Calculated properties

Q: What does r²SCAN+rVV10 give for substitutional cadmium on the molybdenum site in hexagonal MoTe₂ (remark: this charge state isn't settled)?
A: The shortest Cd–Te separation, defect charge -2 is 2.84 Å, the Δr(Cd) from the lattice site, q = -2 is 0.22 Å, the shortest Cd–Te separation, defect charge -3 is 2.85 Å and the Δr(Cd) from the lattice site, q = -3 is 0.17 Å.